DFT results

formula	symmetry	theory	volume [Å^3/atom]
Hg$_{3}$La$_{2}$Ca	P4/mmm	GGA-PBEsol	28
V2AlZn5	C222	HSE12s	15